With transition-state theory on ωB97M-V//r2SCAN+rVV10, we obtain for tetrakis(dimethylamido)hafnium adsorbed on a full inhibitor layer of trichloro(propyl)silane (bound by Si(nPr)Cl3 + H* → SiC3H7Cl2* + HCl; 2.5 per nm²) on amorphous HfO2 with 6.7 OH/nm² (1.19 nm² supercell, gas pressure 10 Pa) (remark: not checked against measurements; one patch of a glass that a learned potential made; with estimated vibrations) a log10 of the equilibrium fractional coverage by the intact molecule, ignoring reactions (250 °C) of -5.9.